beta-Si3N4 (P63/m), P = 4 GPa, starting from P63 / PBE+D3 / theoretical energy band gap 4.15 eV; vs observed: Si3N4 (amorphous) at ambient pressure: band gap 5.0 eV (298 K)
BaSrTi2O6 (Pmm2), at 3 GPa / r2SCAN / volume per atom 12.2 A^3/atom